DFT-PBEsol predicts that K4Cu2SbBi (space group Amm2) has an electron effective mass of 0.28 m₀. DFT-r2SCAN gives a Sn-on-Te substitution (Sn_Te) in platinum ditelluride (PtTe2) (space group P-3m1) (x_Sn = 8.33%) a lattice parameter along the a axis of 4.058 Å, a length of lattice vector c of 5.364 Å, an average distance from the dopant site to its 3 nearest neighbors of 2.720 Å and a per-atom volume change ΔV/V_0 of -2.133 %.